Calculated properties

cubic V1 Zn3 (Fm3̄m) | AM05 | magnetization M: 0.55 μB/atom
rhombohedral Eu1 H1 O1 (R3̄m), (0001) in-plane biaxial strain of -1.5% | HSE06 | magnetization M: 2.00 μB/atom
cubic Br6 Cs2 K1 Mo1 (Fm3̄m), in the Cs₂KMoCl₆ lattice | HSE06 | magnetization M: 0.30 μB/atom
orthorhombic Cr1 Ni5 (Cmmm) | HSE06 | magnetization M: 1.31 μB/atom